DFT results

Q: What does HSE06 hybrid DFT give for CaCd2C3N6 (space group C2/m) (remark: doubtful: it includes the strain energy of another functional's geometry)?
A: The mixing enthalpy with respect to R$\bar{3}$m CdCN$_2$ and R$\bar{3}$m CaCN$_2$ is -0.217 meV per atom.